Simulation summary

[DFT (PBEsol)] AlGaSc2O6 (P-6m2, No. 187), -1.2% biaxial strain parallel to (0001): hole eff. mass (directional harmonic avg.) = 1.187 m_e, energy relative to the unstrained structure = 3.586 meV per atom, average in-plane stress (tensile positive) = -4.278 GPa
[DFT (PBE)] MgSrCl4 (P4/mmm, No. 123): hole eff. mass (directional harmonic avg.) = 1.005 m_e